First-principles data

ordered Ba0.5Ca0.5Te2 in #125 was studied in r2SCAN + SOC (remark: The undoped crystal's own electrons and holes change the coefficient by 10 μV/K or more up to 10¹⁹ per cm³ at 600 K and up to 10¹⁹ at 900 K, and the second set's often at heavier doping and lower temperature too. Those values, of which some even have their sign reversed, hang on the gap, and on giving electrons and holes the same relaxation time. r2SCAN usually makes a gap too narrow. HSE06 gives these bands a gap of 0.80 eV), where its thermoelectric power of the undoped crystal parallel to the a axis at 300 K equals 20 μV/K, its thermoelectric power of the undoped crystal parallel to the a axis at 600 K equals -14 μV/K, its thermoelectric power of the undoped crystal parallel to the a axis at 900 K equals -24 μV/K, its intrinsic c-axis thermopower at 300 K equals 104 μV/K, its intrinsic c-axis thermopower at 600 K equals 41 μV/K and its intrinsic c-axis thermopower at 900 K equals -10 μV/K.